- Co5Pd3Si2Ge2 (Pmm2), at a pressure of 4.5 GPa: LDA net spin moment 0.09 μ_B/atom